monoclinic Mo4SSeTe6 (Pm) (uniaxial [010] strain of +0.75%) was studied in rev-vdW-DF2, where its m$_h$* (harmonic average over directions) equals 1.935 mₑ, its strain energy equals 0.490 meV per atom and its applied uniaxial stress (σ > 0 for tension) equals 0.940 GPa.